Computed values

thermal ALD of CuAl on Al/Cu-terminated η2-CuAl(001) (axes b < c < a) from Cu(dmap)2, then AlH3(N(CH3)3) (doses: 10 Pa for 2 s then 100 Pa for 10 s, with 5 s purges, dmap: 1-dimethylamino-2-propoxide) was studied in a mean-field microkinetic model on r2SCAN+rVV10//rev-vdW-DF2 (worse than guessing on published processes) (remark: this model missed its lab check; growth from the precursor alone may be false; the precursor already loosens a ligand as it lands; the model has no sink for the precursor's carbon, so any that stays limits growth; saturation is unsure, as dense layers rebuild the surface; unlimited, CVD-like growth from an endless supply of gas, off the film's composition, with solid Al2O3 favoured; the co-reactant alone keeps depositing its own metal), where its net per-cycle Al growth at 300 °C equals 120000 atoms/nm² and its net per-cycle Cu growth at 300 °C equals 7.1 atoms/nm².

Within a mean-field microkinetic model on optB88-vdW//rev-vdW-DF2 (worse than guessing on published processes), thermal ALD of Ni2Al3 on Al-terminated Ni2Al3(10-11) from Ni(Me-amd)2, then AlH3(N(CH3)3) (doses: 10 Pa for 2 s then 100 Pa for 10 s, with 5 s purges, Me-amd: N,N'-dimethylacetamidinate) (remark: this model missed its lab check; growth from the precursor alone may be false; the precursor already loosens a ligand as it lands; the model has no sink for the precursor's carbon, so any that stays limits growth; saturation is unsure, as dense layers rebuild the surface; unlimited, CVD-like growth from an endless supply of gas, off the film's composition, with solid C favoured; the amount may depend on the film's assumed reach; the co-reactant alone keeps depositing its own metal) is found to have a net per-cycle Al growth at 200 °C of 130000 atoms/nm² and a net per-cycle Ni growth at 200 °C of 36 atoms/nm².

Within a mean-field microkinetic model on r2SCAN+rVV10//rev-vdW-DF2 (worse than guessing on published processes), thermal ALD of CuAl2 on Al/Cu-terminated θ-CuAl2(101) from Cu(acac)2, then Al(N(CH3)2)3, then H2 (doses: 10 Pa for 2 s then 100 Pa for 10 s then 100 Pa for 10 s, with 5 s purges, acac: acetylacetonate) (remark: this model missed its lab check; growth from the precursor alone may be false; the precursor already loosens a ligand as it lands; the model has no sink for the precursor's carbon, so any that stays limits growth; saturation is unsure, as dense layers rebuild the surface; no growth of CuAl2, with solid C favoured; that may be false, as this functional puts deposition too far uphill; the co-reactant alone keeps depositing its own metal) is found to have a net per-cycle Al growth at 300 °C of 0.00 atoms/nm² and a net per-cycle Cu growth at 300 °C of 0.013 atoms/nm².

Within a mean-field microkinetic model on optB88-vdW//rev-vdW-DF2 (worse than guessing on published processes), thermal ALD of NiAl on Al-terminated NiAl(100) from NiCp(NO), then Al(CH3)2Cl, then H2 (doses: 10 Pa for 2 s then 100 Pa for 10 s then 100 Pa for 10 s, with 5 s purges) (remark: this model missed its lab check; growth from the precursor alone may be false; the precursor already loosens a ligand as it lands; the model has no sink for the precursor's carbon, so any that stays limits growth; saturation is unsure, as dense layers rebuild the surface; no growth of NiAl, with solid C favoured; that may be false, as this functional puts deposition too far uphill) is found to have a net per-cycle Al growth at 200 °C of 0.00 atoms/nm² and a net per-cycle Ni growth at 200 °C of 0.00 atoms/nm².

Within a mean-field microkinetic model on RPBE//rev-vdW-DF2 (worse than guessing on published processes), thermal ALD of RuAl on Al/Ru-terminated RuAl(110) from Ru(acac)3, then Al(CH3CH(CH2)CH3)3 (doses: 10 Pa for 2 s then 100 Pa for 10 s, with 5 s purges, acac: acetylacetonate) (remark: this model missed its lab check; the precursor already loosens a ligand as it lands; the model has no sink for the precursor's carbon, so any that stays limits growth; no growth of RuAl, with solid C favoured; that may be false, as this functional puts deposition too far uphill) is found to have a net per-cycle Al growth at 300 °C of 0.0088 atoms/nm², a net per-cycle Ru growth at 300 °C of 0.00 atoms/nm², a net per-cycle Al growth at 400 °C of 0.025 atoms/nm² and a net per-cycle Ru growth at 400 °C of 0.00 atoms/nm².

thermal ALD of ZrAl3 on Al-terminated D023-ZrAl3(110) from Zr(N(CH3)2)3Cp, then Al(CH3)3, then H2 (doses: 10 Pa for 2 s then 100 Pa for 10 s then 100 Pa for 10 s, with 5 s purges) was studied in a mean-field microkinetic model on RPBE//rev-vdW-DF2 (worse than guessing on published processes) (remark: this model missed its lab check; the model has no sink for the precursor's carbon, so any that stays limits growth; no growth of ZrAl3, with solid ZrC favoured; that may be false, as this functional puts deposition too far uphill; not yet steady), where its net per-cycle Al growth at 200 °C equals -0.031 atoms/nm² and its net per-cycle Zr growth at 200 °C equals 0.00 atoms/nm².